Calculated properties

rev-vdW-DF2 gives the reaction IrI* → Ir* + I* on Ir(111) a TS Ir···I distance (bond cleavage) of 3.20 Å, an imaginary frequency of the transition state (magnitude, rigid slab) of 20 cm-1, a Bader charge on the adsorbate in the transition state (net) of -0.07 e and a zero-point energy contribution to the forward activation barrier of -0.01 eV.